Computed values

## triclinic Bi2FeO6 [P-1, #2]
r²SCAN results
magnetic moment: 0.00 μB/atom

## orthorhombic Tl3AsSe4 [Pnma, #62]
HSEsol results
magnetic moment: 0.00 μB/atom

## orthorhombic W2BeB [Amm2, #38]
r²SCAN results
magnetic moment: 0.00 μB/atom

## rhombohedral Sc3MnNi8 [R3m, #160]
r²SCAN results
magnetic moment: 0.45 μB/atom

## tetragonal CuCrTeO6 [P42nm, #102]
r2SCAN+U results
magnetic moment: 0.11 μB/atom

## Ba5Bi3O [Fmmm]
HSE results
magnetic moment: 0.00 μB/atom

## AgHg2GaTe4 [I-42m]
HSE results
magnetic moment: 0.00 μB/atom

## tetragonal KInSe2 [I-42d, #122]
r²SCAN results
magnetic moment: 0.00 μB/atom